Formula, System, Functional, Remark, Result
anatase TiO₂ supercell of 16 formula units with 1 Gd substituting for Ti and 1 F for O, "most favorable arrangement found, P1 symmetry, no external stress, a ≤ b in the ideal anatase frame", DFT-LDA, not checked against measurements; functionals give different space groups, lattice constant a 3.745 Å; length of lattice vector b 3.762 Å; c-axis length 9.737 Å; cell volume per formula unit 34.29 Å^3; largest departure of a unit-cell angle from 90° 0.3 degrees
"(Zn, Hf) co-doped layered hexagonal GaN with 8.33% Zn and 8.33% Hf on the cation sites, layers held flat", "epitaxially strained to the (0001) plane of the wurtzite phase at -2% biaxial strain, single Ga₄₀Zn₄Hf₄N₄₈ SQS", r2SCAN meta-GGA, not checked against measurements, a 3.163 Å; unit-cell parameter c 5.324 Å
rock salt ZnO with Ca on 41.7% of the cation sites, "stress-free, one quasi-random Zn28Ca20O48 cell", r2SCAN+rVV10, not checked against measurements, a 4.499 Å
"(Mg, Mo) co-doped layered hexagonal GaN with 6.25% Mg and 2.08% Mo on the cation sites, layers held flat", "fully relaxed Ga₄₄Mg₃MoN₄₈ supercell, one special quasi-random structure", DFT (PBEsol), not checked against measurements, a 3.327 Å; unit-cell parameter c 4.687 Å
Mg/Ge co-doped rocksalt AlN with 25% Mg and 25% Ge on the cation sites, "fully relaxed Al₂₄Mg₁₂Ge₁₂N₄₈ supercell, one special quasi-random structure", DFT-LDA, not checked against measurements, a 4.106 Å
Cd-substituted wurtzite ZnS (4.17% cation-site substitution), "fully relaxed Zn₄₆Cd₂S₄₈ supercell, one special quasi-random structure", HSE06 hybrid DFT, not checked against measurements, a 3.848 Å; unit-cell parameter c 6.299 Å
(110) superlattice composed of the perovskites BaTiO₃ and CaTiO₃, "1 and 1 cation planes in turn, stress-free, space group Amm2, pseudocubic axes a ≤ b", DFT (PBEsol), not checked against measurements; functionals give different forms of the perovskite cell, lattice constant a 3.821 Å; length of lattice vector b 4.242 Å; c-axis length 3.829 Å; cell volume per formula unit 62.07 Å^3; average M–X–M angle between connected octahedra 162.1 degrees
zinc blende Al0.75Sc0.25N with compensating vacancies on 2.08% of the cation sites and compensating vacancies on 2.08% of the N sites, "stress-free, one quasi-random Al35Sc12N47 cell", r2SCAN meta-GGA, -, a 4.498 Å
Sc-doped rutile TiO₂ with 2 Sc replacing Ti and 1 O vacancy per 24 formula units, "lowest-energy configuration found, relaxed to zero stress, space group P1, parent rutile axes with a ≤ b", DFT (PBEsol), not checked against measurements, lattice constant a 4.610 Å; length of lattice vector b 4.611 Å; c-axis length 2.973 Å; cell volume per formula unit 31.59 Å^3; largest departure of a unit-cell angle from 90° 1.2 degrees
zinc blende AlN co-doped with 16.7% Ca and 16.7% Ge on the cation sites, "fully relaxed Al₃₂Ca₈Ge₈N₄₈ supercell, one special quasi-random structure", r2SCAN meta-GGA, not checked against measurements, a 4.521 Å
rock-salt MgO with 1 Al on Mg sites and 1 N on O sites in a 16-formula-unit supercell, "lowest-energy configuration found, zero stress, space group I4mm, pseudocubic axes with a ≤ b ≤ c", DFT-LDA, not checked against measurements, lattice constant a 4.157 Å; length of lattice vector b 4.160 Å; c-axis length 4.160 Å; cell volume per formula unit 17.98 Å^3
Lu-doped polar orthorhombic HfO₂ (Pca2₁) with Lu on 6.25% of cation sites and charge-compensating vacancies on 1.56% of O sites, "(111) growth plane, -2% biaxial strain, disorder represented by a single quasi-random Hf₃₀Lu₂O₆₃ supercell", DFT-LDA, not checked against measurements, a 5.140 Å; unit-cell dimension along the b axis 4.952 Å; unit-cell parameter c 4.999 Å